Calculations on ordered Sn0.5Ge0.5S [Pmc21] with r2SCAN + SOC (remark: The undoped crystal's own electrons and holes change the coefficient by 10 μV/K or more up to 10¹⁸ per cm³ at 900 K, and the second set's often at heavier doping and lower temperature too. Those values hang on the gap, and on giving electrons and holes the same relaxation time. r2SCAN usually makes a gap too narrow. HSE06 gives these bands a gap of 1.28 eV) yield a undoped conductivity over relaxation time (600 K) of 0.00017 ×10¹⁸ per Ω m s and a undoped conductivity over relaxation time (900 K) of 0.011 ×10¹⁸ per Ω m s.